First-principles data

r2SCAN gives the (112̄0) surface plane of CoIr₃ (P6̄m2, #187) (8.1 Å film) a net moment of 0.59 μB per atom.